Simulation summary

Crystal & Space group & Functional & Result \\
\hline
PaAgI$_{6}$ & C2/m & r²SCAN+rVV10 & hull distance 0.0 meV/atom; E$_{coh}$ 3.19 eV/atom; ρ$_{calc}$ 5.74 g/cm³; spin-orbit-corrected formation energy per atom -0.854 eV/atom \\
La3WO6(BO3) & P63 & r²SCAN + SOC & valence-band spin splitting Δ$_{v}$ 8 meV; SOC-induced conduction-band spin splitting 7 meV; linear spin-splitting coefficient of the conduction band 0.05 eV Å \\
Co2 Cu1 Sc4 Zn1 & R-3m & r2SCAN meta-GGA & imaginary part of the interband dielectric function at 0.5 eV 36; imaginary part of the interband dielectric function at 0.75 eV 23; imaginary part of the interband dielectric function at 1 eV 17; imaginary part of the interband dielectric function at 1.25 eV 14; imaginary part of the interband dielectric function at 1.5 eV 10; imaginary part of the interband dielectric function at 2 eV 17 \\
Ag$_{5}$PtSc$_{6}$ & Immm & r2SCAN meta-GGA & mean Bader effective charge Q$_{B}$ of Sc 1.57 e; mean Bader effective charge Q$_{B}$ of Pt -2.35 e; mean Bader effective charge Q$_{B}$ of Ag -1.41 e \\